Calculated properties

## CsCl2 (I4/mmm)
r2SCAN+rVV10 results
splitting of the top two valence bands: 0.12 eV